DFT results

Pd2Nb (Cmcm), in the unit cell of NbNi2 by vdW-DF-C09 -> theoretical E_gap 0.00 eV
Al2Te2ClBr (Cm) by HISS+SOC -> theoretical E_gap 3.16 eV
ScK3Cl6 (R-3), +2.4% strain along the [0001] axis, no transverse cell relaxation by HSE12 -> theoretical E_gap 6.35 eV
Hg5Se4Te (R3m), -2.4% uniaxial strain along [0001] by HSE -> theoretical E_gap 0.00 eV
Ca2Ga3Zn (Cm) by BLYP -> theoretical E_gap 0.00 eV
KPtO6I (P312), -0.75% biaxial strain in the (11-20) plane by r2SCAN0 -> theoretical E_gap 4.90 eV
Pt2Ti2GeSi (R3m), -2.25% [0001] uniaxial strain by LDA -> theoretical E_gap 0.73 eV
NaHS (I4/m), +2.4% biaxial (001) strain at constant perpendicular cell length by LDA -> theoretical E_gap 2.64 eV
Ag2GeTe3 (Imm2) by LDA -> theoretical E_gap 0.00 eV [experimental value: Ag2GeTe3 (phase not stated): band gap 0.25 eV (existence of the compound disputed)]
HgB2C8N8 (P-3m1) by LDA -> theoretical E_gap 4.41 eV
Ni4YGe (Cmmm) by r2SCAN+rVV10 -> theoretical E_gap 0.00 eV
Na2ClBr (P-4m2) by DD-r2SCANH -> theoretical E_gap 7.90 eV
RuV3 (Cmcm), in the unit cell of Ti3Ru by r²SCAN -> theoretical E_gap 0.00 eV
Ga2In2Sb3As (P3m1), biaxially strained by -1.5% in the (0001) plane by HSE -> theoretical E_gap 0.00 eV
AlZrC (P4/nmm) by HSE -> theoretical E_gap 0.00 eV
fluorite-type NiSi2, biaxially strained by -2.25% in the (110) plane by WC -> theoretical E_gap 0.00 eV
AgScMg2 (F-43m) by HSE -> theoretical E_gap 0.00 eV
Al3BN3Sb (P3m1) by GGA-PBEsol -> theoretical E_gap 0.00 eV
Cu2NbHfSi4 (P4mm) by HSE -> theoretical E_gap 0.00 eV
Y4AsBi3 (Cmmm) by r²SCAN -> theoretical E_gap 0.00 eV
chalcopyrite SnMgP2 by GGA-PBEsol -> theoretical E_gap 1.25 eV
cubic ZrCaF6 (Fm-3m) by HSE -> theoretical E_gap 9.32 eV
MgCd4O5 (I-4) by HSE -> theoretical E_gap 1.65 eV
Ag2RbFrTe2 (P-3m1), +3.38% shear deformation between [11-20] and [1-100] by HSE -> theoretical E_gap 1.12 eV
Sc9Ni2Pd (Immm) by r2SCAN+rVV10 -> theoretical E_gap 0.00 eV
PtCo2Fe (P4/mmm) by optB88-vdW -> theoretical E_gap 0.00 eV
Ga3Hg3Te2SeI3 (P31m) by r2SCAN+D3(BJ) -> theoretical E_gap 1.18 eV
MgSr5 (P-62m) by HSE -> theoretical E_gap 0.00 eV
Al4InN2P3 (R3m) by HISS+SOC -> theoretical E_gap 1.12 eV
Bi2S2Se (R3m) by HSE06+D3(BJ) -> theoretical E_gap 0.88 eV
CoRh5 (P4/mmm), P = 6 GPa by LDA -> theoretical E_gap 0.00 eV
Mo2WSe2Te4 (P3m1), biaxially strained by +1% in the (0001) plane by HISS -> theoretical E_gap 0.71 eV